Simulation summary

Calculations on MgPt2Zn3 (space group P6/mmm) with HISS yield a mean atomic volume of 16.3 Å3/atom.

With vdW-DF3-opt2, we obtain for HgCdSTe (space group P3m1) an E_form of -0.30 eV/atom.

With PBEsol, we obtain for CsCa2TaO5 (space group Immm) an ε(0) of 26.2.

With HISS, we obtain for Ni3ZnAl2 (space group P4/mmm) a mean atomic volume of 11.6 Å3/atom.